Crystal  Space group  measured  Functional  Result
hexagonal Au<sub>2</sub>Sn<sub>2</sub>Bi  #194  -  r²SCAN  crystallographic density D<sub>x</sub> 11.02 g/cc; energy relative to competing phases 44 meV per atom; E<sub>coh</sub> 3.19 eV/atom; DOS at the Fermi level 0.41 per eV per atom
MgFe2S4  R3m  -  r²SCAN  crystallographic density D<sub>x</sub> 3.31 g/cc; energy relative to competing phases 105 meV per atom; E<sub>coh</sub> 4.02 eV/atom
cubic NaBC<sub>4</sub>N<sub>4</sub>  #227  density 1.15 g/cm³ (cubic, single crystal, calculated from X-ray cell)  r²SCAN  crystallographic density D<sub>x</sub> 1.12 g/cc; energy relative to competing phases 437 meV per atom; E<sub>coh</sub> 5.68 eV/atom
triclinic CdZn<sub>3</sub>BeS<sub>5</sub>  #1  -  PBE  crystallographic density D<sub>x</sub> 4.00 g/cc; energy relative to competing phases 22 meV per atom; E<sub>coh</sub> 3.13 eV/atom
defect chalcopyrite HgIn2Te4  I-4  density 6.3 g/cm³ (defect chalcopyrite, structure assignment uncertain)  r2SCAN+rVV10  crystallographic density D<sub>x</sub> 6.35 g/cc; energy relative to competing phases -23 meV per atom; E<sub>coh</sub> 2.67 eV/atom
rutile VO<sub>2</sub>  #136  density 4.65 g/cm³ (tetragonal, theoretical density); VO2 (P21/c): cohesive energy 5.96 eV per atom (heats of formation)  PBE  crystallographic density D<sub>x</sub> 4.62 g/cc; energy relative to competing phases 6 meV per atom; E<sub>coh</sub> 6.22 eV/atom; DOS at the Fermi level 0.49 per eV per atom
B1 YN  -  density 5.9 g/cm³ (cubic, theoretical (fully dense) density), cohesive energy 1197 kJ/mol (heats of formation)  PBE  crystallographic density D<sub>x</sub> 5.79 g/cc; energy relative to competing phases -1699 meV per atom; E<sub>coh</sub> 6.43 eV/atom
trigonal LaTiTaO<sub>6</sub>  #149  -  r²SCAN  crystallographic density D<sub>x</sub> 6.32 g/cc; energy relative to competing phases 21 meV per atom; E<sub>coh</sub> 7.19 eV/atom